Calculated properties

| Formula | Space group | Functional | Remark | Energy of mixing from Ba3SiO5 and Sr3SiO5 in the I4/mcm structure [meV/atom] |
|---|---|---|---|---|
| BaSr2SiO5 | Fmmm, #69 | HSE06 hybrid DFT | doubtful: it includes the strain energy of another functional's geometry | 44.47 |